As measured, undoped LiTaO3 (R3c) has a band gap of 4.7 eV.
Q: What does DFT (PBEsol) give for the neutral point defect V_Li in ferroelectric lithium tantalate in No. 161 (cell size N_atoms = 40)?
A: The computed widest gap near the Fermi level is 3.528 eV and the computed gap between filled and empty levels is 0.000 eV.

Task: estimate the PBE0@PBE result for W4MoS5Se5 in No. 8 (remark: doubtful: the step to a band edge, which was taken from another method's bands, may not hold here).
Answer: computed widest gap near the Fermi level 2.003 eV and computed gap between filled and empty levels 2.003 eV

Q: What does HSE06 hybrid DFT give for an atomically thin sheet of MgCdI4?
A: The computed widest gap near the Fermi level is 3.392 eV and the computed gap between filled and empty levels is 3.392 eV.

Q: What does PBE0@PBE give for the point defect Si_Hf (site 1 of 2) in Hf3ZrO8 in No. 38 (on 1 of 6 sublattice sites)?
A: The computed widest gap near the Fermi level is 6.644 eV and the computed gap between filled and empty levels is 6.644 eV.

Task: estimate the SCAN result for WMoSe3Te in No. 156.
Answer: computed widest gap near the Fermi level 0.795 eV and computed gap between filled and empty levels 0.795 eV

Task: estimate the PBEsol+D3(BJ) result for the neutral point defect Ag_Au (site 1 of 2) in LiAgAu2I8 in No. 2 (cell size N_atoms = 24).
Answer: computed widest gap near the Fermi level 1.759 eV and computed gap between filled and empty levels 0.035 eV

Task: estimate the HSE06 hybrid DFT result for LiH2OBr in No. 63.
Answer: computed widest gap near the Fermi level 5.937 eV and computed gap between filled and empty levels 5.937 eV

As measured, undoped SiSe2 (phase not stated) has a band gap of 2.4 eV.
Task: estimate the DFT-LDA result for a neutral Se vacancy in SiSe2 in Ibam (48-atom cell).
Answer: computed widest gap near the Fermi level 1.340 eV and computed gap between filled and empty levels 1.340 eV

Experiment gives undoped CsCl (Pm-3m) a band gap of 8.0 eV.
Task: estimate the r2SCAN+rVV10 result for the point defect Ba_Cs in rock-salt cesium chloride (on 1 of 16 sublattice sites).
Answer: computed widest gap near the Fermi level 5.139 eV and computed gap between filled and empty levels 0.000 eV

Task: estimate the HSE06@PBE result for HfGeSi2O8 in No. 5.
Answer: computed widest gap near the Fermi level 4.188 eV and computed gap between filled and empty levels 4.188 eV

Q: What does HSE06 hybrid DFT give for the point defect Hf_Y in LaYAl2O6 in No. 155 (on 1 of 4 sublattice sites)?
A: The computed widest gap near the Fermi level is 5.420 eV, the computed gap between filled and empty levels is 0.345 eV, the net spin moment of the cell is 0.999 μB and the largest spin moment on one atom is 0.637 μB.

Q: What does DFT (PBE) give for the neutral point defect V_O (site 2 of 3) in GeSi2O6 in No. 5 (cell size N_atoms = 36)?
A: The computed widest gap near the Fermi level is 4.102 eV and the computed gap between filled and empty levels is 4.102 eV.